According to DFT (PBEsol), Sn3HgS4 in Cmmm has a V/N of 22.7 Å³ per atom.

At the DFT (PBEsol) level, NaAlSnTeSe3 in #1 (at 2 GPa) (remark: without LO-TO splitting) shows a top zone-centre optical mode of 385 cm-1.

According to vdW-DF3-opt2, Ca2CdS3 in Immm has a wavenumber of the lowest-lying optical phonon at the Brillouin zone centre (negative if imaginary) of -104.9 cm-1.

At the r2SCAN+rVV10 level, Mn2CoAl in #216 (ε_biax = -1.5% in the (110) plane) shows an E_strained − E_unstrained of 6.272 meV/atom and an average in-plane stress (σxx + σyy)/2 (tensile > 0) of -5.402 GPa.

According to DFT-LDA, Sr2CaTe3 in #164 has a harmonic mean of the directional hole effective masses of 0.309 m₀, a Hill shear modulus of 24.57 GPa, an E_VRH of 61.42 GPa, a C11 of 71.58 GPa and a C12 of 21.19 GPa.

At the WC level, ZrCu2Ga in #194 shows a DOS within ~0.2 eV of EF of 0.452 states/eV per atom.

At the B1WC level, Li2Ba2BiAs in #187 shows a calculated Eg^dir of 1.302 eV.

At the N12-SX level, KLiMgTe2 in #119 shows a calculated electronic band gap of 3.13 eV.

According to DFT (r2SCAN), Cd4ZnSeTe4 in #119 ((001) biaxial strain, ε∥ = -2.25%, ε⊥ = 0) has a calculated electronic band gap of 1.19 eV.

According to DFT (PBEsol), TaAuAg in #129 has a ρ × λ parallel to the c axis of 27.78 10⁻¹⁶ Ω m².

According to DFT-LDA, In3AlSb3As in Cm (-0.5% uniaxial strain along [100]) has an E_strained − E_unstrained of 0.172 meV/atom and a stress along the uniaxial loading direction (positive for tension) of -0.334 GPa.

According to DFT (r2SCAN), InAlSb2 in #160 (ε_biax = +0.75% in the (0001) plane) has an E_strained − E_unstrained of 1.216 meV/atom and an average in-plane stress (σxx + σyy)/2 (tensile > 0) of 0.785 GPa.

At the PBEsol+D3(BJ) level, Sn2Sb2Te2Se3 in #8 (remark: doubtful: the cell and its end members may not have kept one structure) shows an enthalpy of mixing ΔH_mix from the Cm end members Sn2Sb2Se5 and Sn2Sb2Te5 of 16.53 meV/atom.

At the DFT (r2SCAN) level, vacancy-ordered double perovskite Cs2HfI6 shows a wavenumber of the lowest-lying optical phonon at the Brillouin zone centre (negative if imaginary) of 15.27 cm-1.

According to DFT (PBEsol), Au2SiS3 in #9 has a mean distance between the silicon site and the 4 closest atoms of 2.161 Å.

According to TASK, Cd3PBr2Cl in Pm has a calculated electronic band gap of 2.68 eV.